{"formula": "Ti4Al2CN", "sg": "P-3m1", "case": "at 10 GPa", "xc": "PET-OMat-S (machine-learned potential)", "cell volume per atom [Å³/atom]": 12.8}